* HF-induced Si–O bond rupture in aqueous solution for the borosilicate glass model SiF3-OB(OH)2, 3 extra explicit H2O, [etchant] = 1 M, associative pathway: LC-ωPBE-D3(BJ)/SMD//B3LYP-D4 (remark: this method missed its lab check) ΔG‡ at 25 °C (maximum rise in G from the reactants or any prior minimum) 34.1 kJ/mol, log₁₀(k_TST/s⁻¹) per bond (25 °C, [etchant] = 1 M) 6.8
* aqueous cleavage of the Si-O bond of Si(OH)2(O⁻)-OSiH3 (a cluster model of SiO2 in an alkali) by acid hydrolysis with H3O⁺, 3 extra explicit H2O, [etchant] = 1 M, associative pathway: ωB97M-V/C-PCM//B3LYP-D4 (remark: this method missed its lab check) ΔG‡ at 25 °C (maximum rise in G from the reactants or any prior minimum) 82.8 kJ/mol, log₁₀(k_TST/s⁻¹) per bond (25 °C, [etchant] = 1 M) -1.7